Compound; Case; Theory; Remark; Energy relative to the polar orthorhombic Pca2_1 film [meV per formula unit]
t-phase HfO2 (space group P42/nmc) with 6.25 cation% Si; clamped to the polar phase's (111) plane at 0% biaxial strain, in its own lowest orientation, one quasi-random Hf30Si2O64 cell; r2SCAN+rVV10; "this method missed its lab check; the tetragonal cell is distorted, and is tetragonal only on average"; -12.6
tetragonal (P42/nmc) Hf0.5Zr0.5O2 with Y on 6.25% of the cation sites and compensating vacancies on 1.56% of the O sites; clamped to the polar phase's (111) plane at -2% biaxial strain, in its own lowest orientation, one quasi-random Hf15Zr15Y2O63 cell; DFT-r2SCAN; "the same calculation in r2SCAN+rVV10 missed its lab check; the tetragonal cell is distorted, and is tetragonal only on average"; 1.1
Pca2₁ HfO2 with 3.12% Mg on cation sites, compensated by vacancies on 1.56% of O sites; clamped to the polar phase's (111) plane at -1% biaxial strain, in its own lowest orientation, one quasi-random Hf31MgO63 cell; DFT-PBEsol; not checked against measurements; 0.0
tetragonal (P42/nmc) HfO2 with Ce on 6.25% of the cation sites; clamped to the polar phase's (111) plane at -1% biaxial strain, in its own lowest orientation, one quasi-random Hf30Ce2O64 cell; DFT (LDA); "the same calculation in r2SCAN+rVV10 missed its lab check; the tetragonal cell is distorted, and is tetragonal only on average"; 55.5
m-phase Hf0.5Zr0.5O2 with P21/c symmetry; clamped to the polar phase's (001) plane at -1% biaxial strain, in its own lowest orientation, one quasi-random Hf16Zr16O64 cell; DFT (LDA); not checked against measurements; -36.1
antipolar orthorhombic Pbca Hf0.5Zr0.5O2 with a gadolinium cation fraction of 6.25% and a compensating oxygen-vacancy concentration of 1.56% of O sites; clamped to the polar phase's (111) plane at 0% biaxial strain, in its own lowest orientation, one quasi-random Hf15Zr15Gd2O63 cell; HSE06 on r2SCAN+rVV10 geometries; not checked against measurements; -6.0
antipolar orthorhombic Pbca HfO2 with an uncompensated oxygen-vacancy concentration of 3.12% of O sites; clamped to the polar phase's (111) plane at -2% biaxial strain, in its own lowest orientation, Hf32O62 cell; HSE06 on r2SCAN+rVV10 geometries; not checked against measurements; -22.1
monoclinic (P21/c) HfO2; clamped to the polar phase's (001) plane at -2% biaxial strain, in its own lowest orientation; RPA@r2SCAN on r2SCAN+rVV10 geometries; not checked against measurements; -33.0
antipolar orthorhombic Pbca ZrO2 with a barium cation fraction of 3.12% and a compensating oxygen-vacancy concentration of 1.56% of O sites; clamped to the polar phase's (111) plane at -2% biaxial strain, in its own lowest orientation, one quasi-random Zr31BaO63 cell; DFT-PBEsol; not checked against measurements; -23.1
Si-doped m-ZrO2 (P21/c), 6.25 cat% Si; clamped to the polar phase's (001) plane at -3% biaxial strain, in its own lowest orientation, one quasi-random Zr30Si2O64 cell; r2SCAN+rVV10; not checked against measurements; -26.8
Pca2₁ Hf0.5Zr0.5O2 with 3.12% Ca on cation sites, compensated by vacancies on 1.56% of O sites; clamped to the polar phase's (001) plane at 0% biaxial strain, in its own lowest orientation, one quasi-random Zr16Hf15CaO63 cell; DFT-r2SCAN; not checked against measurements; 0.0
polar orthorhombic (Pca21) Hf0.5Zr0.5O2 with Ce on 6.25% of the cation sites; clamped to the polar phase's (111) plane at +2% biaxial strain, in its own lowest orientation, one quasi-random Hf15Zr15Ce2O64 cell; DFT-r2SCAN; not checked against measurements; 0.0